1. BaIr2Ga9 (P6/mmm, No. 191): HSE06 DOS within ~0.4 eV of EF 0.144 states/eV per atom
2. L12 MnPd3 (Pm-3m), (111) surface, 6.7 Å film: HSE06 (remark: doubtful: it includes the strain energy of another functional's geometry) γ_surf 1.33 J m⁻²
3. trigonal silver fulminate (AgNCO) (R-3): r²SCAN+D3(BJ) (remark: doubtful: it includes the strain energy of another functional's geometry) E_f 0.35 eV atom⁻¹
4. orthorhombic Cu2GeSe3 (Imm2, No. 44), substitutional Br on the Se site (next to 2 Cu and 2 Ge), 1 out of 15: HISS (remark: doubtful: a missing or small moment may come from starting with too little spin, or none) DOS within ~0.4 eV of EF 0.143 states/eV per atom
5. Sr4Ca4MgAg3 (P1, No. 1): r²SCAN V/N 36.8 Å3/atom
6. (100) In4GaAs4Sb surface (Imm2, No. 44), 8.6 Å thick film: r²SCAN+D3(BJ) theoretical electronic band gap 0.89 eV
7. (001) Cs2PaF7 surface (C2/c, No. 15), 13.9 Å thick film: HSE06 (remark: doubtful: this method may have relaxed the cell to another structure than the given one) theoretical electronic band gap 6.64 eV
8. WCr4Al (F-43m, No. 216), substitutional Sb on the Cr site, 1 out of 16: HSE06 (remark: doubtful: it includes the strain energy of another functional's geometry) substitution energy E_sub 0.82 eV
9. (110) TiIrCoSi surface (F-43m, No. 216), 10.4 Å thick film: r²SCAN (remark: not the ground state) nearest-neighbor distance averaged over all atoms 2.497 Å, film thickness measured between the outermost atomic centers 8.584 Å, shortest interatomic contact 2.412 Å
10. full-Heusler Co2MnGa, substitutional Ni on the Ga site, 12.5% Ni substitution: PBEsol+DMFT largest paramagnetic-state d-shell local moment at long times 3.200 Bohr magnetons, largest instantaneous d-shell magnetic moment 3.433 Bohr magnetons
11. Pt8Al (I4/mmm), (100) surface, 4.1 Å film: HSE06 (remark: doubtful: it includes the strain energy of another functional's geometry) γ_surf 2.27 J m⁻²
12. ordered SnS1.6Se0.4 (C2/m, No. 12), isolated sheet, thickness of 2 layers: LDA (remark: doubtful) me* 0.34 m₀
13. Cs2PbO2 (P-1, No. 2): HSE06 E_f -1.18 eV atom⁻¹
14. Pd4Ag (R-3m, No. 166): r²SCAN+SOC DOS within ~0.2 eV of EF 1.498 states/eV per atom
15. Hg2SO4 (P2/c, No. 13), neutral vacant Hg site, supercell of 28 atoms: TPSS theoretical largest eigenvalue gap in the neighborhood of the Fermi level 1.838 eV, theoretical HOMO-LUMO gap 1.838 eV
16. Ag2Al2SSe3 (C2, No. 5): rVV10 (remark: doubtful: it includes the strain energy of another functional's geometry) E_f -0.66 eV atom⁻¹